First-principles data

Au₇PdCu [No. 162]
functional: LDA
remark: doubtful: it includes the strain energy of another functional's geometry
energy relative to the P312 order: 9.494 meV/atom